DFT results

Tl2CuSnS4 (space group I-4) by r2SCAN+rVV10 => ab-plane effective electron mass 3.2 m_0, c-axis electron effective mass 5.0 m_0
GaAlO3 (space group Pna21) by DFT (r2SCAN) => conduction-band effective mass along b 0.35 m_0, electron effective mass along the a axis 0.35 m_0, c-axis electron effective mass 0.37 m_0